Computed values

Q: What does DFT-PBEsol give for a 4-atom Ni cluster on θ-TaN(0001), with a full layer of NH in the places of the next N (remark: an idealized termination; the same calculation in r2SCAN+rVV10 missed its lab check; reactions weren't searched for, so a lower one may exist)?
A: The energy of a surface-bond-breaking form relative to the ground-state intact form is -0.89 eV.